According to r²SCAN+SOC, ThBaSb<sub>2</sub> (11-20) (space group R-3m) (thickness t = 9.2 Å) has an electron affinity of 3.0 eV.
At the DFT (LDA) level, CuCaAs (110) (space group I4<sub>1</sub>md) (thickness t = 5.8 Å) shows an electron affinity of 3.4 eV.
At the DFT (LDA) level, a sheet of PtSSe (space group P-3m1) (1 layer) (remark: doubtful) shows an electron affinity of 4.4 eV.
At the DFT-PBEsol level, the (100) surface of BeZn3Te4 (space group I-42m) (11.9 Å film) shows an electron affinity of 4.5 eV.
At the DFT-r2SCAN level, the (100) surface plane of silver antimony disulfide (AgSbS<sub>2</sub>) (space group Pnma) (thickness t = 15.4 Å) shows an electron affinity of 4.6 eV.
At the DFT (LDA) level, a two-dimensional structure of Ge<sub>2</sub>Si<sub>10</sub>H<sub>3</sub> (Cl substituted for the outermost H atoms) shows an electron affinity of 5.2 eV.
According to DFT-r2SCAN, a neutral S-on-In antisite (next to 1 Ga and 3 Se) in a sheet of In3GaSe3S (32-atom cell) (remark: doubtful) has an electron affinity of 5.5 eV.
At the DFT-PBEsol level, GaIn<sub>3</sub>PAs<sub>3</sub> (010) (space group Cm) (thickness t = 10.5 Å) shows an electron affinity of 4.2 eV.
According to DFT-PBEsol, the (010) surface of InGa4As4Sb (space group Imm2) (8.3 Å film) has an electron affinity of 4.0 eV.
At the HISS+SOC level, ZnCd<sub>4</sub>S<sub>4</sub>Se (010) (space group Imm2) (thickness t = 8.1 Å) shows an electron affinity of 3.8 eV.
Experimentally, V2O5 (Pmmn) has an electron affinity of 6.46 eV. At the DFT-r2SCAN level, a two-dimensional structure of divanadium pentoxide (V<sub>2</sub>O<sub>5</sub>) (space group C2/m) (thickness of 2 layers) shows an electron affinity of 6.8 eV.
At the HSEsol level, the point defect W<sub>Mo</sub> (site 2 of 4) in a sheet of Mo<sub>4</sub>TiS<sub>8</sub>Se<sub>2</sub> (1/8 substitution) (remark: doubtful) shows an electron affinity of 5.7 eV.